| Crystal | System | Functional | Remark | Result |
|---|---|---|---|---|
| elementary step cyclo[CH(SiCl)CHCHCHCH]_ads → cyclo[CH(Si)CHCHCHCH]_ads + Cl_ads at the Si-terminated NiSi₂(111) surface | - | optB88-vdW//rev-vdW-DF2 | not checked against measurements | reaction energy at infinite separation of the adsorbed species -0.06 eV |
| a-TiO₂ with a surface OH coverage of 4.1 per nm² | reaction [C2H5O]* + Ru(tmm)(CO)3 → [C2H5O]Ru(tmm)(CO)2* + CO (Ru(tmm)(CO)3 = tricarbonyl(trimethylenemethane)ruthenium) at a full inhibitor layer of ethanol (bound by EtOH + OH* → C2H5O* + H2O; 4.1 per nm²), less one molecule per cell,, 1.46 nm² cell | r2SCAN+rVV10 | not checked against measurements; one patch of a glass that a learned potential made | ΔE, separated reactants → adsorbed products 0.32 eV; overall energy change of reaction from isolated reactants to isolated products 0.57 eV |
| clean molybdenum (110) surface | reaction iPrOH → OiPr* + H* (by O-H scission; iPrOH = isopropanol), 1.12 nm² cell | r2SCAN+rVV10 | not checked against measurements | ΔE, separated reactants → adsorbed products -2.86 eV |
| clean ruthenium (0001) surface | reaction AlMe2(OiPr) → AlMe(OiPr)* + Me* (AlMe2(OiPr) = isopropoxodimethylaluminium) at a full inhibitor layer of aniline (bound by aniline → C6H6N* + ½ H2; 1.9 per nm²), less one molecule per cell,, 1.57 nm² cell | optB88-vdW//r2SCAN+rVV10 | not checked against measurements | ΔE, separated reactants → adsorbed products -2.20 eV |
| surface step CH₃OH* + Cl* → CH₃O* + HCl* on the (111) face of iridium | - | RPBE//rev-vdW-DF2 | not checked against measurements | reaction energy at infinite separation of the adsorbed species 1.32 eV |
| reaction Ta(NH3)Cp(CO)* → Ta(NH2)Cp(CO)* + H* on N-terminated ε-TaN(10-11) | - | RPBE//rev-vdW-DF2 | this method puts whole depositions too far uphill | reaction energy at infinite separation of the adsorbed species -1.95 eV |
| amorphous Si₃N₄ with 4.3 NH₂ and 4.3 NH per 100 Å² of surface | reaction [C2H3O2]* + MoF6 → F* + [C2H3O2]MoF5 at a full inhibitor layer of acetic acid (bound by AcOH + NH2* → C2H3O2* + NH3; 4.3 per nm²), less one molecule per cell,, 1.16 nm² cell | HSE06-D3(BJ)//r2SCAN+rVV10 | not checked against measurements; its edge-sharing tetrahedra may be unusually reactive; one patch of a glass that a learned potential made; the by-product is still bonded; the slab has a lower form | energy of reaction for forming the intermediate from isolated reactants (by-product not yet released) 0.29 eV |
| amorphous WO3 with 4.1 OH per nm² (a model of tungsten's native oxide) | reaction [C4H10O3P]* + Ru(tmm)(CO)3 → [C4H10O3P]Ru(tmm)(CO)2* + CO (Ru(tmm)(CO)3 = tricarbonyl(trimethylenemethane)ruthenium) at a full inhibitor layer of butylphosphonic acid (bound by BuPO3H2 + OH* → PC4H10O3* + H2O; 1.4 per nm²), 1.46 nm² cell | optB88-vdW//r2SCAN+rVV10 | not checked against measurements; may be too low, as electrons probably enter the slab's coarsely sampled conduction band; one patch of a glass that a learned potential made | ΔE, separated reactants → adsorbed products 0.70 eV |